DFT results

- Pd8Sb2As (C2/m): r2SCAN unscreened plasma energy of free electrons 4.22 eV, least unscreened plasma energy over polarisations 3.07 eV, plasmonic quality −ε1/ε2 at 633 nm 0.24, sunlight absorbed by an opaque piece 41 %, daylight through a 10 nm film 31 %, width of hyperbolic range 0.00 eV
- BaMg4Si2 (Cmmm): r2SCAN formation energy -0.27 eV/atom
- C13H16O5 (C2): r2SCAN+rVV10 mean Bader charge (C) 0.29 e, mean Bader charge (H) 0.12 e, mean Bader charge (O) -1.14 e
- Mg2HfSn (P4/mmm): r2SCAN states at Fermi level with spin-orbit coupling 0.42 per eV per atom
- Pd3Ag2Au3 (Immm): r2SCAN absorption of a small sphere in water (400 to 700 nm) 21 μm²/μm³, absorption of a small sphere in water (700 to 1350 nm) 5.1 μm²/μm³
- Ag2HgIrF8 (P2/m): r2SCAN electrons per atom (filled shells, F 2p) 5.6, band centre from the valence band top (filled shells, F 2p) -4.91 eV
- Zn2Ga2Bi (I4/mmm): r2SCAN quadrupole coupling size (Ga) 4.58 MHz, highest NQR line (Ga) 2.29 MHz, field gradient Vzz (Bi) -12.4 ×10²¹ V/m², field gradient's asymmetry (Bi) 0.00, quadrupole coupling size (Bi) 126 MHz, highest NQR line (Bi) 21.0 MHz
- ZrTi2Sb3 (Pmc21): r2SCAN states at the Fermi level per eV per atom of its element (Zr 4d) 0.69, states at the Fermi level per eV per atom of its element (Ti 3d) 0.60, states at the Fermi level per eV per atom of its element (Sb 5s) 0.004, states at the Fermi level per eV per atom of its element (Sb 5p) 0.092